First-principles data

MACE-MPA-0 (machine-learned potential) run on InGa5NPSb4 (space group Pmm2) finished: formation energy = -0.1 eV/atom
GGA-PBEsol run on CaTlSbBr3Cl3 (space group P1) finished: mean electronic relative permittivity = 4.002, long-wavelength refractive index (mean over directions) = 2.001
GGA-PBEsol run on Sn₂PdBa (space group R3̄m, #166) finished: density of states within about 0.2 eV of the Fermi level = 0.373 states/eV per atom, mean Fermi velocity = 6.470 10⁵ m/s, shear modulus (Hill average) = 27.24 GPa, Young's modulus (Hill average) = 70.32 GPa, elastic constant C11 = 113.9 GPa, elastic constant C12 = 44.96 GPa
PET-MAD-S 1.6 (machine-learned potential) run on kesterite ZnAg₂GeS₄ finished: volume = 21 Å³/atom
GGA-PBEsol run on KYS2 (space group R-3m), +2% biaxial strain in the (11-20) plane finished: static dielectric constant = 13
HSE run on WSnCu₆Se₈ (space group F4̄3m, #216) finished: calculated band gap = 1.2 eV
r²SCAN run on CdCa₂O₃ (space group Immm, #71) finished: volume = 14 Å³/atom
HSE run on SrNiF6 (space group R-3), on the lattice of CaNiF6 finished: calculated smallest direct gap = 4.401 eV